We ran r2SCAN on r2SCAN+rVV10 geometries on a C atom (in C14H18Ru; bonded to H, 2 C and Ru; one of 4 alike) of reacted Ru(EtCp)2 (rearranged) on bare (0001)-oriented ruthenium surface (surface coverage 0.99 nm⁻²) (remark: other products may be lower) and found that its Bader charge of C (ground state) is -0.12 e, its Bader charge of C (with the core hole, counting its charge) is -1.26 e, its adsorbate's gain of Bader electrons with the core hole (which overstates the charge transfer) is 0.78 and its range of the initial-state C 1s shifts over the like atoms (highest less lowest) is 0.07 eV.

When a C atom (bonded to 2 H and C) of intact adsorbed C2H4 on fluorine-terminated m-HfO2(001) with a bridging F density of 7.6 nm⁻² (surface coverage 0.95 nm⁻²) is calculated with r2SCAN on r2SCAN+rVV10 geometries (remark: one of several forms of this termination; the surface is metastable, as it has a lower form), the Bader charge of C (ground state) is -0.27 e, the Bader charge of C (with the core hole, counting its charge) is -1.24 e and the adsorbate's gain of Bader electrons with the core hole (which overstates the charge transfer) is 0.16.

When a C atom (in C2H6Al; bonded to 3 H and Al) of reacted AlMe3 (split into C2H6Al (on Ga and O) and CH3 (on Ga)) on bare β-Ga2O3(010) (coverage 0.73 per nm²) is calculated with r2SCAN on r2SCAN+rVV10 geometries (remark: the surface is metastable, as it has a lower form; other products may be lower), the Bader charge of C (ground state) is -0.70 e, the Bader charge of C (with the core hole, counting its charge) is -1.39 e and the adsorbate's gain of Bader electrons with the core hole (which overstates the charge transfer) is 0.15.

We ran DFT-r2SCAN on N in an interstitial position adjacent to N in an interstitial position in 4H-silicon carbide (4H, q = -2, C site (4 × Si at 1.88–1.90 Å)) and found that its Bader charge of C (one atom 0.9 Å from the defect's centre) is -0.59 e, its Bader charge of Si (one atom 1.4 Å from the defect's centre) is 2.86 e, its Bader charge of Si (one atom 2.3 Å from the defect's centre) is 2.73 e, its Bader charge of Si (one atom 2.4 Å from the defect's centre) is 2.73 e, its Bader charge of C (one atom 2.5 Å from the defect's centre) is -2.71 e and its Bader charge of C (one atom 2.6 Å from the defect's centre) is -2.71 e.

When a C atom (in CH3; bonded to 3 H, and to Zn of the surface) of the adsorbed product of the step InMe3 → InMe2* + Me* on bare w-ZnO(10-10) (surface coverage 0.75 nm⁻²) is calculated with r2SCAN on r2SCAN+rVV10 geometries (remark: the product may have lower forms), the Bader charge of C (ground state) is -0.29 e, the Bader charge of C (with the core hole, counting its charge) is -1.16 e and the adsorbate's gain of Bader electrons with the core hole (which overstates the charge transfer) is 0.39.

When C at a vacancy trap on the Ti sublattice of Ti2AlN (#194) (C coordination: 3 Al + 3 Ti) is calculated with DFT-r2SCAN, the Bader charge of C is -2.84 e and the Bader volume of C is 17.4 Å³.

When a C atom (bonded to 3 H and N; one of 2 alike) of intact adsorbed HNMe2 on Al2O3 (amorphous, bare surface) (surface coverage 0.90 nm⁻²) is calculated with r2SCAN on r2SCAN+rVV10 geometries (remark: one small patch, and a learned potential made the glass), the Bader charge of C (ground state) is 0.28 e, the Bader charge of C (with the core hole, counting its charge) is -0.78 e, the adsorbate's gain of Bader electrons with the core hole (which overstates the charge transfer) is 0.10 and the range of the initial-state C 1s shifts over the like atoms (highest less lowest) is 0.07 eV.

When a C atom (in C4O4W; bonded to O and W; one of 2 alike) of the adsorbed product of the step W(CO)5* → W(CO)4* + CO* (earlier: W(CO)6 dissociates at its bond to CO) on bare (111)-oriented copper surface (surface coverage 1.14 nm⁻²) is calculated with r2SCAN on r2SCAN+rVV10 geometries (remark: the product may have lower forms), the Bader charge of C (ground state) is 0.82 e, the Bader charge of C (with the core hole, counting its charge) is 0.17 e, the adsorbate's gain of Bader electrons with the core hole (which overstates the charge transfer) is 0.87 and the range of the initial-state C 1s shifts over the like atoms (highest less lowest) is 0.07 eV.

We ran r2SCAN on r2SCAN+rVV10 geometries on a C atom (in a molecule with no bond to the surface; bonded to O and 3 C; C-O 1.43 Å, C-C 1.52 to 1.53 Å; one of 3 alike) of intact adsorbed Hf(OtBu)4 on β-Si3N4(0001) (6.0 NH2/nm², 6.0 NH/nm²) (surface coverage 0.67 nm⁻²) and found that its Bader charge of C (ground state) is 0.58 e, its Bader charge of C (with the core hole, counting its charge) is -0.52 e and its adsorbate's gain of Bader electrons with the core hole (which overstates the charge transfer) is 0.05.

When a C atom (in C2F3O2; bonded to 2 O and C) of the adsorbed product of the step OH* + CF3COOH → O2CCF3* + H2O on hydroxylated rutile SnO2(110), with 4.7 terminal OH and 4.7 bridging OH per nm² (coverage 0.78 per nm²) is calculated with r2SCAN on r2SCAN+rVV10 geometries (remark: the product may have lower forms; less sure, as electrons probably drifted into a level that the hole pulls down), the Bader charge of C (with the core hole, counting its charge) is 0.60 e and the adsorbate's gain of Bader electrons with the core hole (which overstates the charge transfer) is 0.24.

We ran r2SCAN on r2SCAN+rVV10 geometries on a C atom (in a molecule with no bond to the surface; bonded to 2 H and 2 C) of intact adsorbed Si(nPr)(OMe)3 on α-cristobalite SiO2(101) with 4.9 single silanols per nm² (coverage 0.61 per nm²) and found that its Bader charge of C (ground state) is 0.07 e, its Bader charge of C (with the core hole, counting its charge) is -1.07 e and its adsorbate's gain of Bader electrons with the core hole (which overstates the charge transfer) is 0.05.

When a C atom (in C5O5W; bonded to O and W, and to Ir of the surface; one of 2 alike) of the adsorbed product of the step W(CO)6 → W(CO)5* + CO* on bare Ir(111) (coverage 0.98 per nm²) is calculated with r2SCAN on r2SCAN+rVV10 geometries (remark: the product may have lower forms), the Bader charge of C (ground state) is 0.76 e, the Bader charge of C (with the core hole, counting its charge) is 0.09 e and the adsorbate's gain of Bader electrons with the core hole (which overstates the charge transfer) is 1.02.

When a C atom (in C2H5; bonded to 3 H and C) of the adsorbed product of the step ZnEt2 → ZnEt* + Et* on bare rutile TiO2(110) (coverage 0.87 per nm²) is calculated with r2SCAN on r2SCAN+rVV10 geometries (remark: the product may have lower forms), the Bader charge of C (ground state) is -0.01 e, the Bader charge of C (with the core hole, counting its charge) is -1.14 e and the adsorbate's gain of Bader electrons with the core hole (which overstates the charge transfer) is 0.24.

When a C atom (in C6MoO5; bonded to Mo, and to 2 Si and 2 Ti of the surface) of reacted Mo(CO)6 (split into C6MoO5 (on Si and Ti) and O (on Si and Ti)) on TiSi2(001) (Strukturbericht C54, clean surface) (surface coverage 0.64 nm⁻²) is calculated with r2SCAN on r2SCAN+rVV10 geometries (remark: the thin slab distorts; the surface is metastable, as it has a lower form; other products may be lower), the Bader charge of C (ground state) is -2.18 e, the Bader charge of C (with the core hole, counting its charge) is -2.07 e and the adsorbate's gain of Bader electrons with the core hole (which overstates the charge transfer) is 0.74.

When a C atom (in C4H10AlO; bonded to 3 H and Al) of the adsorbed product of the step N-H* + AlMe2(OiPr) → N-AlMe(OiPr)* + CH4 on TiN(111), with a full layer of NH in the places of the next N (coverage 1.08 per nm²) is calculated with r2SCAN on r2SCAN+rVV10 geometries (remark: an idealized termination; the product may have lower forms; the hole is probably overscreened in this small cell), the Bader charge of C (with the core hole, counting its charge) is -1.36 e and the adsorbate's gain of Bader electrons with the core hole (which overstates the charge transfer) is 0.34.

We ran r2SCAN on r2SCAN+rVV10 geometries on a C atom (in C4H11O3P; bonded to 2 H and 2 C; C-C 1.52 to 1.53 Å) of reacted BuPO3H2 (bonded to the surface, from which Cl came loose) on chlorine-passivated Si(100)-2×1 surface with a single Cl on every dimer atom (surface coverage 0.42 nm⁻²) (remark: other products may be lower) and found that its Bader charge of C (ground state) is 0.05 e, its Bader charge of C (with the core hole, counting its charge) is -1.05 e and its adsorbate's gain of Bader electrons with the core hole (which overstates the charge transfer) is 0.09.